Simulation summary

At the HSE06 level, hexagonal Al₂Rh₃La (P6/mmm, hexagonal) shows a calculated electronic band gap of 0.00 eV.
According to r²SCANh, trigonal ZnCd₃S₂Te₂ (P3m1, trigonal) (pressure: 6 GPa) has a calculated electronic band gap of 1.14 eV.